1. Ni$_{4}$Cu$_{4}$Ga [I4/mmm]: r2SCAN meta-GGA average volume per atom 11.2 Å3/atom